Simulation summary

| crystal | system | theory | remark | O 1s binding energy shift in the initial-state approximation, relative to the O mean in the pristine film [eV] | initial-state O 1s core-level binding energy shift relative to the same atom in the defect-free structure [eV] |
|---|---|---|---|---|---|
| glassy InGaZnO4 | O atom (bonded to 1 In and 3 Zn; to 2 In, 1 Ga and 1 Zn without the defect; 1.82 Å from the defect) at interstitial H (charge -1; as a hydroxyl; nearest metals Zn at 2.2 Å, Zn at 2.3 Å, Ga at 2.4 Å, In at 2.7 Å and In at 3.0 Å) | r2SCAN | not checked against measurements; a learned potential made the glass; it may ionize in a larger cell; metals trap two of the electrons, and in HSE06 such forms are almost never as stable as charge +1; includes a lasting rearrangement of the glass; without the cell's charged background, about 0.2 eV higher per unit of positive charge; with the core hole its sign may differ | 0.10 | 0.18 |